DFT results

CCCHCHC(C)CC on the (10-15) surface of ruthenium by RPBE//rev-vdW-DF2 (remark: the same calculation in rev-vdW-DF2 missed its lab check) -> formation energy with CH$_4$(g) and H$_2$(g) as reference states 11.22 eV
adsorbed HCOO on Ir(111) with preadsorbed F at 11.6 atoms/nm², 1.03 nm² surface supercell by RPBE//rev-vdW-DF2 (remark: the same calculation in rev-vdW-DF2 missed its lab check on clean surfaces) -> reaction energy to form it from the gases H$_2$O, CH$_4$ and H$_2$ 1.86 eV, coverage-induced change in adsorption energy from the clean surface (positive if weaker) -0.17 eV